DFT results

Q: What does r2SCAN meta-GGA give for FeNiSi2 (P21)?
A: The bulk modulus B is 202 GPa.

Task: estimate the r2SCAN meta-GGA result for Ruddlesden–Popper Na2La2Ti3O10.
Answer: bulk modulus B 135 GPa

Q: What does r2SCAN meta-GGA give for the lanthanum scandium zinc silicide La11ScZn12Si12 (R32)?
A: The bulk modulus B is 80 GPa.

Task: estimate the r²SCAN+rVV10 result for Na21Sr2O(CN2)11(NH2) (P1).
Answer: bulk modulus B 47 GPa

Task: estimate the r2SCAN meta-GGA result for K2ZnZrSeS3 (Cm).
Answer: bulk modulus B 43 GPa

Task: estimate the r²SCAN+D4 result for CuGa2O3(OH) (P1).
Answer: bulk modulus B 58 GPa

Q: What does r²SCAN+rVV10 give for the yttrium rhodium telluride YRhTe (F-43m)?
A: The bulk modulus B is 110 GPa.

Task: estimate the r2SCAN meta-GGA result for LaCoGa intermetallic (Pnma).
Answer: bulk modulus B 59 GPa

Task: estimate the r²SCAN+D4 result for (C16H17ONTe)(C16H17O2N) (P1).
Answer: bulk modulus B 7 GPa

Task: estimate the r2SCAN meta-GGA result for TiSi39C40 (Pm).
Answer: bulk modulus B 226 GPa

Q: What does r²SCAN+D3 give for the osmium bromide OsBr3 (P63/mcm)?
A: The bulk modulus B is 19 GPa.

Task: estimate the r2SCAN meta-GGA result for the lanthanum gallium molybdenum oxide La3Ga3Mo2O12 (P1).
Answer: bulk modulus B 114 GPa

Q: What does r2SCAN meta-GGA give for the vanadium technetium silicide VTcSi4 (Cmmm)?
A: The bulk modulus B is 212 GPa.

Task: estimate the r²SCAN+U result for TiO(SO4) (P4/n).
Answer: bulk modulus B 63 GPa

Task: estimate the r2SCAN meta-GGA result for Sr3Ca3CuNi4O15 (R3).
Answer: bulk modulus B 117 GPa

Task: estimate the r²SCAN+rVV10 result for the cadmium zinc aluminum sulfide Cd3Zn6Al2S11 (P31m).
Answer: bulk modulus B 62 GPa